Simulation summary

Ir(111) (clean surface), surface Ir atom (bonded to 9 Ir, and to Cl and W of the adsorbate; 0.1 Å above the adsorbate-free surface's top heavy atom) beside the adsorbed product of the step WCl5 → WCl4* + Cl*, adsorption density 0.98 nm⁻² by PBEsol ΔSCF on r²SCAN+rVV10 geometries (remark: its lab check passed, but had no case like this; the product may have lower forms) => core-level Ir 4f7/2 binding energy (from the Fermi level, calibrated to one measured line) 60.54 eV, core-level Ir 4f7/2 binding-energy shift (relative to the substrate's own line) -0.27 eV